DFT results

## diamond C(111):H surface (one H per top-layer C), band of the antisymmetric deformation of CH3 bonded to Si (6 modes per cell) at the reacting site after the step C-H* + SiMe3(NMe2) → C-SiMe3* + HNMe2, simulation cell of 0.9 nm²
r2SCAN+rVV10 results
remark: the product may have lower forms
harmonic wave number of the lowest-energy mode in the band: 1444 cm^-1
highest harmonic frequency in the band: 1470 cm^-1

## single gas-phase pair of neutral Zn and Pt atoms, projectile: Zn, target: Pt at rest, energy: lab frame, scattering: classical, potential: repulsive part, state: lowest found
scalar-relativistic r2SCAN results
remark: not checked against measurements
nuclear stopping cross section at 134 eV: 226 eV Å²
nuclear stopping cross section at 401 eV: 439 eV Å²
nuclear stopping cross section at 1335 eV: 834 eV Å²
nuclear stopping cross section at 4005 eV: 1410 eV Å²